According to HSE06 + transition-state theory with a kT/h prefactor, missing N atom near the interface of an Al2SiO5 film on GaN(0001) (6.2 Å into the GaN from interface 2, the N face, (000-1), of GaN against Al2SiO5, total charge +2, reaction: H in the N vacancy → the vacancy + H on a nearby anion) (remark: one path at one site in one model; the products have a lower arrangement; not checked against measurements) has a log10 of the backward rate constant in s⁻¹, including ZPE correction, at 125 °C of 3.3 and a log10 of the backward rate constant in s⁻¹, including ZPE correction, at 400 °C of 7.4.
According to DD-PBE0 on HSE06 geometries, a pair made of Al-site Zn and Al-site Si (Zn(Al)–Si(Al)) in alpha-Al2O3 (#167) (charge +1, spin 1/2, about C1 symmetry, nucleus: O with 4 Al at 1.85 to 1.99 Å, 5.92 Å from the atom with the most spin) has a ¹⁷O isotropic hyperfine coupling constant of -3.99 MHz, an anisotropic ¹⁷O hyperfine coupling constant b (A∥ = a + 2b) of -3.85 MHz, a quadrupolar coupling constant χ of oxygen-17 of 2.31 MHz and a site spin magnetisation (Voronoi-cell integration) of 0.021 electrons.